First-principles data

tetragonal Cu2AlBS4 (I-4), V_S by the study of a defect (r2SCAN, against HSE06's band edges) -> E_f(defect) at E_F = (E_V + E_C)/2 for the most favorable chemical potentials 2.67 eV
orthorhombic BaZn2O3 (Cmc21), Ga_Zn by the study of a defect (r2SCAN, against HSE06's band edges) -> E_f(defect) at E_F = (E_V + E_C)/2 for the most favorable chemical potentials -0.69 eV